Computed values

amorphous InGaZnO_x (In/Ga/Zn molar ratio 1/1/2), Zn atom (bonded to 3 O; to 4 O without the defect; 1.65 Å from the defect) at an O vacancy (charge 0; the missing O was bonded to 2 In and 2 Zn; nearest metals Zn at 1.7 Å, In at 1.8 Å, In at 2.5 Å, Zn at 2.6 Å and Zn at 3.5 Å) by HSE06 on r2SCAN geometries (remark: such values missed their lab check; a learned potential made the glass) => ⁶⁷Zn NQCC (C_Q) -16.5 MHz